Calculated properties

With PET-OMAD-S (machine-learned potential), we obtain for Au5MgCa in I-4m2, tetragonal a formation energy from the elements of -0.53 eV per atom. With HISS, we obtain for Y5Si3 in Fmmm, orthorhombic a N(E) within ~0.4 eV of EF of 0.732 states/eV per atom. Calculations on a thin film exposing the (110) face of AgYMg2 (~7 Å thick, outermost Mg replaced by Hg) with DFT-PBEsol yield a workfunction of 3.64 eV. Calculations on the (110) surface of Ru3PtGeSi3 in P4mm (4.2 Å film) with DFT-PBEsol (remark: doubtful) yield a N(E) within ~0.2 eV of EF of 0.535 states/eV per atom. With HISS+SOC, we obtain for the (101) surface of La2Hf2O5Se2 in I4/mmm (8.0 Å film) a valence band maximum below the vacuum level of 4.74 eV. Calculations on the (10-10) surface of Zr6CO2 in P-31m (4.9 Å film) with DFT (LDA) yield a N(E) within ~0.2 eV of EF of 0.961 states/eV per atom. With BEEF-vdW, we obtain for a thin film exposing the (11-20) face of Sr2AsI (with a thickness of about 9 Å, orientation given in the ordered crystal's own axes) an E_vac − E_CBM of 2.84 eV. Calculations on Te substituting for Cl in a sheet of RuTlOCl4 (1 in 16) with DFT-r2SCAN (remark: doubtful) yield a N(E) within ~0.4 eV of EF of 0.331 states/eV per atom. Calculations on Bi substituting for Nb (next to 3 S and 3 Se) in Nb2Sn2S7Se in P3m1 (1 in 6) with DFT (LDA) yield a N(E) within ~0.4 eV of EF of 0.353 states/eV per atom. With r²SCAN+D4, we obtain for a (11-20) slab of B4P2AsSb in R3m, rhombohedral (6.7 Å thick film) a valence band maximum below the vacuum level of 5.35 eV. With DFT-HSE06, we obtain for Ga3Pd2Ca in P6/mmm, hexagonal a N(E) within ~0.4 eV of EF of 0.349 states/eV per atom. Calculations on a beryllium atom occupying a cobalt lattice site in L12 Co3Ta (Be doping level: 16.7%) with r²SCAN+SOC yield a N(E) within ~0.4 eV of EF of 0.484 states/eV per atom. With r²SCAN+rVV10, we obtain for a (0001) slab of Co9MoTa2 in P-3m1, trigonal (6.2 Å thick film) a workfunction of 5.12 eV. With HSEsol, we obtain for Cu3Ti4 in P6/mmm, hexagonal a calculated band gap of 0.00 eV. With EAM (force field), we obtain for Pd5Pt2Fe2 in C2/m, monoclinic a modulus of rigidity (Hill average) of 63.57 GPa, an isotropic Young's modulus in the Voigt–Reuss–Hill (VRH) scheme of 174.2 GPa, a Hill-averaged Poisson ratio of 0.370, a speed of sound (longitudinal, polycrystalline) of 4.741 km/s, a S-wave velocity of the polycrystalline material of 2.152 km/s and a Debye characteristic temperature from elastic data of 300.5 K. Calculations on Rh3ScSi7 in R-3c, rhombohedral with vdW-DF2 yield a N(E) within ~0.4 eV of EF of 0.245 states/eV per atom.